Relaxed structures from a DFT study of the aqueous oxidation of the Si-Ge bond of SiH3-GeH3 (a cluster model of SiGe) by H2O2 with NH3; 3 further explicit waters, its parts already together, multistep oxidation

They can include metastable forms and fragments. Learned potentials proposed many of the starting structures.

The reactants' complex (1 Ge, 17 H, 1 N, 5 O and 1 Si atoms, singlet), relaxed in B3LYP-D4 in a continuum of water:
25
pbc="F F F"
Si -0.768 2.671 -0.705
Ge 1.33 1.564 -0.987
O -1.133 -2.493 0.484
O -1.576 -1.121 0.534
N -1.882 -0.62 -2.055
O -0.223 0.147 2.551
O 2.257 -0.964 2.403
O 1.52 -2.254 0.111
H -0.546 4.057 -0.214
H -1.622 1.955 0.276
H -1.491 2.74 -2.001
H 2.028 1.343 0.368
H 1.146 0.194 -1.671
H 2.262 2.413 -1.877
H -0.145 -2.407 0.351
H -1.7 -0.882 -0.464
H -2.279 -1.441 -2.517
H -0.983 -0.432 -2.506
H -2.496 0.167 -2.278
H -0.705 -0.235 1.777
H -0.233 1.106 2.41
H 2.349 -1.571 3.153
H 1.377 -0.526 2.53
H 1.652 -1.604 -0.598
H 1.861 -1.807 0.928

The products' complex (1 Ge, 17 H, 1 N, 5 O and 1 Si atoms, singlet), relaxed in B3LYP-D4 in a continuum of water:
25
pbc="F F F"
Si -0.167 0.891 -2.746
Ge -2.998 -0.772 0.114
O 0.209 0.338 -1.276
O -1.284 -1.378 0.074
N 0.048 1.704 1.004
O 2.602 -1.358 1.9
O 2.608 -0.559 -0.699
O -0.052 -0.75 2.467
H -1.313 0.151 -3.358
H 0.973 0.777 -3.706
H -0.561 2.335 -2.727
H -2.986 0.678 0.633
H -3.575 -0.846 -1.311
H -3.718 -1.723 1.079
H 0.864 2.296 1.184
H -0.715 -0.768 -0.488
H 0.117 1.245 0.033
H 0.007 0.931 1.705
H -0.801 2.274 1.068
H 2.64 -1.066 0.951
H 3.23 -0.785 2.364
H 1.69 -0.232 -0.958
H 2.796 -1.295 -1.299
H 0.894 -0.996 2.335
H -0.508 -1.088 1.658

An intermediate (1 Ge, 17 H, 1 N, 5 O and 1 Si atoms, singlet), relaxed in B3LYP-D4 in a continuum of water:
25
pbc="F F F"
Si -1.531 -1.338 1.434
Ge -2.08 -1.355 -0.921
O 0.45 0.625 2.059
O -0.279 0.076 0.92
N -0.708 2.324 -0.539
O 1.406 1.743 -2.35
O 1.683 -0.532 -0.816
O 2.843 -0.737 1.7
H -2.182 -0.367 2.365
H -0.362 -2.097 1.976
H -2.557 -2.48 1.686
H -1.436 -0.317 -1.875
H -3.615 -1.196 -1.096
H -1.751 -2.746 -1.53
H 1.304 0.123 2.03
H -0.639 1.455 0.069
H 0.047 2.266 -1.259
H -1.623 2.36 -0.998
H -0.584 3.168 0.029
H 1.609 0.907 -1.862
H 2.208 2.283 -2.272
H 0.893 -0.36 -0.229
H 1.468 -1.342 -1.305
H 2.626 -0.817 0.743
H 2.811 -1.644 2.04

An intermediate (1 Ge, 17 H, 1 N, 5 O and 1 Si atoms, singlet), relaxed in B3LYP-D4 in a continuum of water:
25
pbc="F F F"
Si -3.342 0.87 1.348
Ge 0.912 2.404 -0.499
O -1.912 0.206 0.728
O -1.785 0.651 -0.652
N 2.323 -0.943 0.654
O -0.257 -2.003 1.06
O -0.517 -1.643 -1.763
O 2.062 -0.72 -2.153
H -3.376 0.315 2.719
H -4.495 0.418 0.539
H -3.251 2.346 1.347
H 1.97 2.123 -1.669
H 1.923 2.041 0.687
H 1.167 3.976 -0.445
H -0.901 -1.261 1.082
H -0.959 1.276 -0.602
H 3.105 -1.49 1.028
H 2.362 -0.907 -0.393
H 2.371 0.02 1.013
H -0.539 -2.625 1.747
H 1.412 -1.372 0.933
H -1.019 -0.836 -1.52
H -0.38 -2.071 -0.894
H 2.002 0.251 -2.189
H 1.121 -1.027 -2.109
